Task: estimate the PET-OMAD-S (machine-learned potential) result for the (0 1 0) surface of HfSi₂Ti (Pmc2₁) (15.4-Å-thick slab).
Answer: surface formation energy 2.41 J m⁻²

Task: estimate the GGA-PBEsol result for the (1 0 0) surface of D022-Ga₃Ti (5.7-Å-thick slab) (remark: doubtful: it includes the strain energy of another functional's geometry).
Answer: surface formation energy 1.68 J m⁻²

Q: What does DFT-LDA give for the (0 1 0) surface of Cd₃SeTe₂ (Imm2) (6.7-Å-thick slab) (remark: doubtful: it includes the strain energy of another functional's geometry)?
A: The surface formation energy is 0.36 J m⁻².

Task: estimate the optB88-vdW result for the (11-20) surface of C₂MoSi (P6₃mc) (4.7-Å-thick slab) (remark: doubtful: it includes the strain energy of another functional's geometry).
Answer: surface formation energy 2.17 J m⁻²

Q: What does RPBE give for the (10-10) surface of PdTe₂ (P-3m1) (14.2-Å-thick slab) (remark: doubtful: it includes the strain energy of another functional's geometry)?
A: The surface formation energy is 0.15 J m⁻².

Q: What does PET-MAD-S 1.6 (machine-learned potential) give for the (1 1 0) surface of B2 AuLu (15.0-Å-thick slab)?
A: The surface formation energy is 1.32 J m⁻².

Q: What does GGA-PBEsol give for the (11-20) surface of GeSeSn₂Te₂ (P3m1) (8.5-Å-thick slab)?
A: The surface formation energy is 0.31 J m⁻².

Q: What does PET-OMat-S (machine-learned potential) give for the (110) surface of AuCdSb (F-43m) (4.7 Å film)?
A: The surface formation energy is 0.33 J m⁻².

Task: estimate the PET-OMAD-S (machine-learned potential) result for the (100) surface of anhydrite (CaSO4) (Cmcm) (10.5 Å film).
Answer: surface formation energy 0.28 J m⁻²

Q: What does r²SCAN give for the (11-20) surface of trigonal LiNbO₃ (10.3-Å-thick slab)?
A: The surface formation energy is 1.21 J m⁻².

Task: estimate the LAK result for the (1 0 0) surface of AlAs₃Ga₂ (I-4m2) (8.1-Å-thick slab) (remark: doubtful: it includes the strain energy of another functional's geometry).
Answer: surface formation energy 0.77 J m⁻²

Q: What does GGA-PBEsol give for the (0 1 0) surface of Fe₃Ni₂ (Fmmm) (7.5-Å-thick slab)?
A: The surface formation energy is 2.63 J m⁻².

Task: estimate the PET-OMAD-S (machine-learned potential) result for the (11-20) surface of Bi₃Pd₂Pt (R-3c) (7.4-Å-thick slab).
Answer: surface formation energy 0.67 J m⁻²

Q: What does GGA-PBE give for the (11-20) surface of AsGa₃PSb (P3m1) (4.1-Å-thick slab) (remark: doubtful: it includes the strain energy of another functional's geometry)?
A: The surface formation energy is 0.41 J m⁻².

Task: estimate the PW91 result for the (0001) surface of Pd₃Zn (P6₃/mmc) (9.0-Å-thick slab) (remark: doubtful: it includes the strain energy of another functional's geometry).
Answer: surface formation energy 1.20 J m⁻²

Experiment gives Mo (Im-3m) a mean surface energy of 1.96 J/m² (solid at melting point).
Task: estimate the GGA-PBEsol result for the (1 1 1) surface of bcc Mo (4.5-Å-thick slab).
Answer: surface formation energy 3.33 J m⁻²